{"formula": "Zr4GeO10", "sg": "Immm, orthorhombic", "xc": "r2SCAN+D3(BJ)-ATM", "cell volume per atom [Å³ per atom]": 10.6}
{"formula": "Sc2In3AlN6", "sg": "Fmmm, orthorhombic", "xc": "r2SCAN", "cell volume per atom [Å³ per atom]": 11.6}
{"formula": "HfWTi3C5", "sg": "R3m", "xc": "WC", "remark": "doubtful: it includes the strain energy of another functional's geometry", "E_form [eV atom⁻¹]": -0.77}
{"formula": "TlIn2P3", "sg": "P3m1, trigonal", "case": "+4.5% uniaxial strain along [1-100]", "xc": "SevenNet-l3i5 (machine-learned potential)", "min. optical phonon freq. at Γ (imag. as negative) [cm-1]": 45.13}